Simulation summary

RbCaI3 in R3c, no. 161 by r2SCAN+rVV10 -> volume 43.8 Å³ per atom
SbPO4 in P2_1/m, no. 11 by rev-vdW-DF2 -> formation energy -1.96 eV per atom
SrNH in R3m, no. 160 by r2SCAN+rVV10 -> volume 13.7 Å³ per atom
ZrPdAs in Pnma by DFT-r2SCAN -> density 8.79 g/cm³, energy above competing phases 34 meV/atom, cohesive energy 5.22 eV/atom, states at Fermi level 0.46 per eV per atom
Bi2Mn2Te5 in P-3m1, no. 164 by DFT-HSE06 -> computed band gap 1.12 eV
CaMgP2Se6 in R3 by GW (G0W0 from r2SCAN) -> computed band gap 3.74 eV
L12 YbIn3 by DFT-r2SCAN -> phonon-limited resistivity at 300 K along the best direction in r2SCAN 9.91 μΩ cm, ratio of the highest to the lowest resistivity by direction in r2SCAN 1, phonon-limited resistivity at 77 K by Ziman's formula in r2SCAN 2.10 μΩ cm, rise of the phonon-limited resistivity with temperature at 300 K in r2SCAN 0.343 % per K, Drude lifetime of the electrons at 300 K 17.5 fs, plasma energy in r2SCAN 5.31 eV
RbFeSe2 in C2/c by r2SCANh -> band gap by r2SCANh 1.97 eV, excess of the least direct gap over the band gap by r2SCANh 0.19 eV